Calculated properties

Task: estimate the AM05 result for the (010) orthorhombic NiPdSi2 surface in Pmc21 (5.9 Å thick film).
Answer: density of states within about 0.2 eV of the Fermi energy 0.569 states/eV per atom